Task: estimate the DFT-r2SCAN result for Cu2GeSe2Te [Imm2, orthorhombic].
Answer: cell volume per atom 23.2 A^3/atom

Q: What does DFT-r2SCAN give for CuInMgTe3 [C222_1, orthorhombic]?
A: The cell volume per atom is 31.5 A^3/atom.